With DFT (PBEsol), we obtain for CdHgSe2 [P-4m2, No. 115] an elastic constant C44 of 22.03 GPa, a Poisson's ratio (Hill average) of 0.370, a longitudinal speed of sound in a polycrystal of 3.237 km/s, a transverse speed of sound in a polycrystal of 1.472 km/s and an elastic Debye temperature of 161.5 K. Calculations on LiMgPdCd [F-43m, No. 216] with DFT (PBE) yield an elastic constant C44 of 46.16 GPa and a Poisson's ratio (Hill average) of 0.343.